Simulation summary

Crystal	Symmetry	Case	Method	Result
Ti2TaN2	Cmce	-	r²SCAN	volume 11.5 Å³ per atom
gallium ruthenium oxide (Ga5RuO4)	P-42m	-	r²SCAN	D_calc 6.18 g/cm3; formation energy with respect to competing phases 321 meV/atom; cohesion energy 4.40 eV atom⁻¹; DOS(EF) 0.23 per eV per atom
Nb2O3(SeO3)2	R32	ISPIN = 1	r2SCAN+rVV10	ΔEf -1.93 eV atom⁻¹
In13P11S3	P3	light: lamp, lifetime: 1, gap: HSE06, bands: semilocal	AMSET (on r2SCAN's bands)	μe in the photovoltaic cell 859.7 cm2/V·s; hole mobility (μh) of the cell's absorber 61.4 cm2/V·s